ωB97M-V/C-PCM//B3LYP-D4 with no outer waters predicts that C3H4N2 binding to [Ir(H2O)6]³⁺ in water (giving [Ir(C3H4N2)(H2O)5]³⁺ + H2O) (ligand, in any protonation state: pyrazole) (remark: the same calculation in ωB97M-V/SMD missed its lab check) has a log stability constant (log₁₀ K) at 25 °C of 14.1.
B3LYP-D4/C-PCM gives the second transition state in the aqueous cleavage of the Hf-O bond of HfF3-OHf(OH)3 (a cluster model of HfO2) by HF with H3O⁺ (3 further explicit waters, etchant at 1 mol/L, its parts already together, a path on which the metal first binds the new group; at this point: Hf-O breaks) a d(Hf–O) for the bond to the leaving group of 2.902 Å and a magnitude of the imaginary frequency ν‡ of 92 cm⁻¹.
rev-vdW-DF2 gives the transition state for diffusion of O into the Si-terminated hexagonal MoSi2(10-11) surface (1.4 O atoms/nm², between its most stable site on the surface and that up to 2.15 Å deep) (remark: the saddle leads to a state with a displaced host atom) a h_O above the clean-surface top atomic plane of -0.61 Å, a shortest O–Si distance of 1.76 Å and a partial charge on O from Bader analysis of -1.46 e.
unimolecular rate theory on CCSD(T)//PBE0-D3(BJ) gives gaseous ScCp2Cl (10 Pa in 100 Pa of N2) (remark: the same calculation in ωB97M-V missed its lab check on main-group rates; faster routes may be missing; the program warned about an electronic state) a log10 of the upper-bound overall first-order rate of one-step unimolecular decomposition in s⁻¹ at 100 °C of -42.6, a log10 of the upper-bound overall first-order rate of one-step unimolecular decomposition in s⁻¹ at 200 °C of -27.6, a log10 of the upper-bound overall first-order rate of one-step unimolecular decomposition in s⁻¹ at 300 °C of -18.1, a log10 of the upper-bound overall first-order rate of one-step unimolecular decomposition in s⁻¹ at 400 °C of -12.3 and a temperature at which the maximum estimate of the total one-step unimolecular dissociation rate reaches 0.01 s⁻¹ of 715 °C.
ωB97X-D3(BJ) gives gaseous Fe(cod) (name: (1,5-cyclooctadiene)iron) a center-to-ligand d_min(Fe–C) of 2.018 Å and a maximum Fe–C distance (central atom to ligand) of 2.023 Å.
r2SCAN ΔSCF on r2SCAN+rVV10 geometries predicts that a C atom (bonded to H and 2 C, and to 3 Ta of the surface; one of 2 alike) of intact adsorbed HfCp(NMe2)3 on pristine tantalum (110) substrate (coverage 0.81 per nm²) (remark: its lab check passed, but had no case like this; partly dissociated, with a bond stretched by over 18%) has an EB(C 1s) (EF = 0, calibrated to one experimental line) of 284.70 eV.
RPBE//rev-vdW-DF2 predicts that Cu(P(CH3)3)Cp adsorbed on Al-terminated θ-CuAl2(001) precovered with 16.4 H per nm² (1.83 nm² cell) (remark: the same calculation in rev-vdW-DF2 missed its lab check on clean surfaces; may include a further rebuilding of the surface) has a formation energy (against Cu(P(CH3)3)Cp(g)) of 0.93 eV and a change in adsorption energy relative to the clean surface (positive = weaker binding) of 1.40 eV.
LDA on r2SCAN+rVV10 geometries gives a short-circuited Ru(0001)/ZrO2(111)/Ru(0001) capacitor with a polar Pca2_1 film (6 cation planes thick, hcp Ru strained to fit the film, abrupt single-domain model, polarization counted from cubic fluorite, with 1/2 F added for each outermost cation at its top interface, polarized away from the top interface) (remark: not checked against measurements; includes any change in the interface's reconstruction) an energy change from the stoichiometric interface (relative to F2 at 0 K, uncorrected) of -3.24 eV per F added.